Within HSEsol, L10 MnPd is found to have a density of states within about 0.4 eV of the Fermi level of 0.236 states/eV per atom and a largest spin moment on one atom of 4.458 μB. In experiments on MnPd (CuAuI type, P4/mmm), the ordered moment is 4.4 μB (for Mn, 298 K, neutron diffraction).
Within r2SCAN, MgAuSb (F-43m) (remark: doubtful) is found to have a density of states within about 0.4 eV of the Fermi level of 0.126 states/eV per atom.
Within SOGGA11, ordered Sn0.375Si0.375Ge0.25 (Cm) is found to have a density of states within about 0.4 eV of the Fermi level of 0.133 states/eV per atom.
ZrSeTe (P3m1) was studied in r2SCAN+D3(BJ), where its density of states within about 0.4 eV of the Fermi level equals 0.192 states/eV per atom.
MoSe2 (Pa-3) was studied in AM05, where its density of states within about 0.4 eV of the Fermi level equals 0.705 states/eV per atom, its spin polarisation near the Fermi level equals -8.10 % and its largest spin moment on one atom equals 1.560 μB.
Within optB88-vdW, Sn2ZrTiS4Se4 (C2/m) is found to have a density of states within about 0.4 eV of the Fermi level of 0.316 states/eV per atom.
Within optB88-vdW, Sc3HfZr2Ni6 (C2/m) (+1% biaxial strain in the (001) plane) is found to have a density of states within about 0.4 eV of the Fermi level of 0.888 states/eV per atom.
In2Ga4AsP3BiSb (C2) was studied in PBEsol, where its density of states within about 0.4 eV of the Fermi level equals 0.080 states/eV per atom, its highest zone-centre vibration of the computed cell equals 323.0 cm⁻¹ and its energy of mixing from In2Ga4AsP3Sb2 and In2Ga4AsP3Bi2 in the C2 structure equals 2.519 meV/atom.